Crystal; Symmetry; Method; Result
ordered LiMg4In0.5Ga0.5O6; #12; r2SCAN+rVV10; formation energy -2.69 eV per atom
Y3O4; R-3m; r²SCAN; magnetic moment 0.00 μB per atom